r2SCAN gives AgGaGeSe4 in I-4 (remark: signs depend on the cell's orientation) a second-harmonic coefficient (d14) of -48.0 pm/V and a second-harmonic coefficient (d31) of 6.55 pm/V. r2SCAN gives Ba$_4$As$_2$O in #107 (remark: signs depend on the cell's orientation) a second-harmonic coefficient (d33) of 31.0 pm/V and a second-harmonic coefficient (d31) of -18.7 pm/V. r2SCAN predicts that MoO$_3$ in #7 (remark: signs depend on the cell's orientation) has a second-harmonic coefficient (d11) of 48.8 pm/V, a second-harmonic coefficient (d33) of -40.6 pm/V, a second-harmonic coefficient (d32) of -32.3 pm/V, a second-harmonic coefficient (d12) of 4.02 pm/V, a second-harmonic coefficient (d31) of -1.40 pm/V and a second-harmonic coefficient (d13) of 1.37 pm/V. r2SCAN predicts that In$_4$HgP$_4$S in #160 (remark: signs depend on the cell's orientation) has a second-harmonic coefficient (d33) of 88.1 pm/V, a second-harmonic coefficient (d22) of -63.3 pm/V and a second-harmonic coefficient (d31) of -60.0 pm/V. r2SCAN gives BaSrSnSe4 in Ama2 (remark: signs depend on the cell's orientation) a second-harmonic coefficient (d32) of -23.2 pm/V, a second-harmonic coefficient (d31) of 20.6 pm/V and a second-harmonic coefficient (d33) of -8.31 pm/V. r2SCAN gives ClO$_2$GeF$_5$ in #20 (remark: signs depend on the cell's orientation) a second-harmonic coefficient (d14) of 3.16 pm/V. r2SCAN predicts that Mg$_3$Se$_2$S in #9 (remark: signs depend on the cell's orientation) has a second-harmonic coefficient (d33) of -2.97 pm/V, a second-harmonic coefficient (d11) of 2.06 pm/V, a second-harmonic coefficient (d12) of -2.05 pm/V, a second-harmonic coefficient (d32) of 1.47 pm/V, a second-harmonic coefficient (d31) of 1.46 pm/V and a second-harmonic coefficient (d13) of -0.01 pm/V. r2SCAN predicts that SrGaAsO in P63mc (remark: signs depend on the cell's orientation) has a second-harmonic coefficient (d33) of -6.57 pm/V and a second-harmonic coefficient (d31) of -3.69 pm/V. r2SCAN predicts that ordered RuAs$_{1.5}$P$_{0.5}$ in #6 (remark: signs depend on the cell's orientation) has a second-harmonic coefficient (d11) of -73.0 pm/V, a second-harmonic coefficient (d33) of 44.3 pm/V, a second-harmonic coefficient (d32) of 37.4 pm/V, a second-harmonic coefficient (d13) of -16.1 pm/V, a second-harmonic coefficient (d12) of -13.3 pm/V and a second-harmonic coefficient (d31) of 9.88 pm/V. r2SCAN predicts that Cd5SeS4 in R3m (remark: signs depend on the cell's orientation) has a second-harmonic coefficient (d33) of 21.4 pm/V, a second-harmonic coefficient (d22) of -14.4 pm/V and a second-harmonic coefficient (d31) of -8.95 pm/V. r2SCAN gives Al$_{14}$Ca$_{12}$O$_{33}$ in #82 (remark: signs depend on the cell's orientation) a second-harmonic coefficient (d31) of 0.12 pm/V and a second-harmonic coefficient (d14) of -0.05 pm/V. r2SCAN predicts that InPt$_2$Ti$_2$Sb in #122 (remark: signs depend on the cell's orientation) has a second-harmonic coefficient (d14) of -43.3 pm/V. r2SCAN predicts that chalcopyrite MgGeAs$_2$ (remark: signs depend on the cell's orientation) has a second-harmonic coefficient (d14) of 127 pm/V. r2SCAN predicts that Ag2Ga2TeS3 in C2 (remark: signs depend on the cell's orientation) has a second-harmonic coefficient (d23) of 31.6 pm/V, a second-harmonic coefficient (d14) of 25.0 pm/V, a second-harmonic coefficient (d22) of 20.2 pm/V and a second-harmonic coefficient (d16) of -4.12 pm/V. r2SCAN gives Al$_3$YCaO$_7$ in #35 (remark: signs depend on the cell's orientation) a second-harmonic coefficient (d32) of 0.32 pm/V, a second-harmonic coefficient (d31) of -0.23 pm/V and a second-harmonic coefficient (d33) of -0.08 pm/V. r2SCAN predicts that TeO$_2$ in #5 (remark: signs depend on the cell's orientation) has a second-harmonic coefficient (d23) of 5.44 pm/V, a second-harmonic coefficient (d22) of 5.33 pm/V, a second-harmonic coefficient (d16) of 4.01 pm/V and a second-harmonic coefficient (d14) of -0.20 pm/V. r2SCAN predicts that BiGeF$_7$ in #4 (remark: signs depend on the cell's orientation) has a second-harmonic coefficient (d16) of 0.35 pm/V, a second-harmonic coefficient (d22) of -0.32 pm/V, a second-harmonic coefficient (d14) of 0.10 pm/V and a second-harmonic coefficient (d23) of 0.08 pm/V. r2SCAN gives AuGeP in #5 (remark: signs depend on the cell's orientation) a second-harmonic coefficient (d23) of -249 pm/V, a second-harmonic coefficient (d16) of 89.7 pm/V, a second-harmonic coefficient (d22) of 68.5 pm/V and a second-harmonic coefficient (d14) of 12.2 pm/V. r2SCAN gives ordered Mg$_{0.75}$Hg$_{0.25}$Se in #215 (remark: signs depend on the cell's orientation) a second-harmonic coefficient (d14) of 15.0 pm/V. r2SCAN gives ordered Mg$_{0.125}$Zn$_{0.875}$Se in #216 (remark: signs depend on the cell's orientation) a second-harmonic coefficient (d14) of 19.7 pm/V. r2SCAN gives ordered Ge$_{0.75}$Si$_{0.25}$O$_2$ in #154 (remark: signs depend on the cell's orientation) a second-harmonic coefficient (d11) of -1.26 pm/V. r2SCAN predicts that Hf$_3$CeO$_8$ in #1 (remark: signs depend on the cell's orientation) has a second-harmonic coefficient (d14) of -1.24 pm/V, a second-harmonic coefficient (d12) of 0.80 pm/V, a second-harmonic coefficient (d33) of -0.74 pm/V and a second-harmonic coefficient (d32) of 0.10 pm/V. r2SCAN predicts that chalcopyrite InLiTe$_2$ in #122 (remark: signs depend on the cell's orientation) has a second-harmonic coefficient (d14) of 46.0 pm/V. r2SCAN gives Al$_2$Bi$_2$SrO$_7$ in #155 (remark: signs depend on the cell's orientation) a second-harmonic coefficient (d11) of 4.27 pm/V. r2SCAN predicts that HgAg$_4$Ge$_2$S$_7$ in #9 (remark: signs depend on the cell's orientation) has a second-harmonic coefficient (d33) of -39.5 pm/V, a second-harmonic coefficient (d11) of 39.3 pm/V, a second-harmonic coefficient (d12) of -31.8 pm/V, a second-harmonic coefficient (d31) of 28.2 pm/V, a second-harmonic coefficient (d32) of -3.37 pm/V and a second-harmonic coefficient (d13) of 1.88 pm/V. r2SCAN predicts that SnTiMg$_2$O$_6$ in #146 (remark: signs depend on the cell's orientation) has a second-harmonic coefficient (d33) of -8.35 pm/V, a second-harmonic coefficient (d22) of 1.93 pm/V, a second-harmonic coefficient (d11) of 1.80 pm/V and a second-harmonic coefficient (d31) of -0.90 pm/V. r2SCAN predicts that Li8SiO6 in P63cm (remark: signs depend on the cell's orientation) has a second-harmonic coefficient (d33) of -0.77 pm/V and a second-harmonic coefficient (d31) of 0.34 pm/V. r2SCAN gives In$_2$MgTe$_4$ in #111 (remark: signs depend on the cell's orientation) a second-harmonic coefficient (d14) of 69.7 pm/V. r2SCAN gives BaPdI$_4$O$_{12}$ in #1 (remark: signs depend on the cell's orientation) a second-harmonic coefficient (d14) of -0.99 pm/V, a second-harmonic coefficient (d31) of -0.88 pm/V, a second-harmonic coefficient (d22) of -0.73 pm/V and a second-harmonic coefficient (d16) of -0.21 pm/V. r2SCAN gives ZnP$_2$ in #33 (remark: signs depend on the cell's orientation) a second-harmonic coefficient (d32) of -35.4 pm/V, a second-harmonic coefficient (d33) of -28.2 pm/V and a second-harmonic coefficient (d31) of 19.0 pm/V. r2SCAN gives BaTeF6 in Fdd2 (remark: signs depend on the cell's orientation) a second-harmonic coefficient (d33) of -0.30 pm/V, a second-harmonic coefficient (d32) of -0.26 pm/V and a second-harmonic coefficient (d31) of 0.05 pm/V. r2SCAN predicts that NbOI3 in C2 (remark: signs depend on the cell's orientation) has a second-harmonic coefficient (d22) of 33.6 pm/V, a second-harmonic coefficient (d23) of 16.8 pm/V, a second-harmonic coefficient (d16) of 16.6 pm/V and a second-harmonic coefficient (d14) of -0.32 pm/V.